Simulation summary

NbMo2Pt (space group Ama2), (110) surface, 6.1 Å film; r²SCAN; vacuum work function 4.20 eV
CaZnSn(001) slab (space group #62), d_slab = 11.9 Å; AM05; vacuum work function 1.87 eV
TaWMo2, (010)-cut slab, thickness t ≈ 9 Å (ordered-cell indices); r²SCAN; vacuum work function 4.71 eV
MgZrRh(100) slab (space group #129), d_slab = 16.2 Å; HSE12s; vacuum work function 3.89 eV
NbV2C2(11-20) slab (space group #166), d_slab = 6.0 Å; r²SCAN; vacuum work function 3.65 eV
Fe5Ir (space group Cmmm), (010) surface, 8.6 Å film; r²SCAN; vacuum work function 3.62 eV
Pd2Au8Ag, (110)-cut slab, roughly 8 angstroms thick, using the ordered phase's crystallographic axes, outermost gold atoms replaced by nickel; GGA-PBEsol; vacuum work function 5.07 eV
ScV2(101) slab (space group #139), d_slab = 9.0 Å; MS1; vacuum work function 3.52 eV
Ba6Pd2Zn(11-20) slab (space group #162), d_slab = 11.8 Å; r²SCAN; vacuum work function 2.21 eV
MgCo2B2(100) slab (space group #139), d_slab = 3.4 Å; r²SCAN; vacuum work function 4.15 eV
ScZr4N5 (space group I4/m), (110) surface, 5.1 Å film; HSE (remark: doubtful); vacuum work function 2.20 eV
Sc3AuAl2(110) slab (space group #123), d_slab = 4.8 Å; r²SCAN; vacuum work function 3.43 eV